Computed values

Formula & Space group & Functional & Theoretical electronic band gap [eV] \\
\hline
tetragonal Mg$_3$BN$_3$ & P4/mmm, no. 123 & HSE12s & 1.37 \\